Simulation summary

compound  symmetry  case  functional  calculated smallest direct gap [eV]
Sc3GaAl2N6  Amm2  -2.4% biaxial strain in the (100) plane  LAK  2.824
monoclinic titanium orthosilicate (TiSiO$_4$)  P2, No. 3  +2.25% axial strain in the [010] direction  PBE0  6.457
monoclinic lithium metathiogermanate (Li$_2$GeS$_3$)  Cc, No. 9  -  PBEsol+D3(BJ)  2.467
tetragonal TiHfSi$_2$O$_8$  I-4m2, No. 119  -  HSEsol  4.186
InGaAlN3  P3m1  -1.5% biaxial strain in the (0001) plane  r2SCAN  1.078
hexagonal Y$_2$MgS$_4$  P-6m2, No. 187  -  LDA  1.726
GaB2N2P  P3m1  -  PBE  1.421
Li2ClF  P4/mmm  +3% uniaxial strain along [100]  PBEsol  6.383